Formula; Space group; Theory; net magnetization [μB per atom]
tetragonal SrScGe; I4/mmm, No. 139; r2SCAN; 0.0
rhombohedral Ac49Ru; R-3m, No. 166; PBEsol; 0.0
triclinic CsLi2TlTiO4; P1, No. 1; r2SCAN+rVV10; 0.0
trigonal Ti6GaC5Sb; P3m1, No. 156; r2SCAN; 0.0